First-principles data

DFT-PBEsol gives ordered Na0.5Li1.5ZrSe3 (C2) an electron effective mass of 0.52 m0. DFT-PBEsol predicts that CaPtZnAl2 (I4mm) has a ρ(300 K) of 14 μΩ cm. DFT-r2SCAN gives ordered Cd0.75Zn0.25S0.25Te0.75 (R3m) (remark: without LO-TO splitting) a top zone-centre optical mode of 269 1/cm. DFT-HSE06 predicts that ScCoIr2B2 (Cccm) ((010) in-plane biaxial strain of +1%) (remark: doubtful: the differences between the cells may be largely numerical noise or rounding) has a DOS within ~0.4 eV of EF of 0.242 states/eV per atom. DFT-PBEsol gives ordered In0.8Ga0.2P0.2As0.8 (Imm2) (ε_[010] = -1.6%, uniaxial) a cell volume per atom of 26 A^3/atom. r2SCAN+D3(BJ) predicts that CdIn2SnO6 (R3) (remark: without LO-TO splitting) has a top zone-centre optical mode of 629 1/cm. HSEsol gives ZrSeHCl (R3m) a theoretical bandgap energy of 2.6 eV. SevenNet-0 (machine-learned potential) gives ordered MgLaAgSi1.5Ge0.5 (C2) a VRH shear modulus G of 29.27 GPa, a Hill-averaged Young's modulus of 77.86 GPa, a highest zone-center phonon frequency of the computed cell of 388.2 1/cm, a ΔH_mix relative to MgLaAgSi2 (I-4m2) and MgLaAgGe2 (I-4m2) of 3.278 meV/atom, a Hill-averaged Poisson ratio of 0.330 and a vL (polycrystal) of 4.537 km s⁻¹.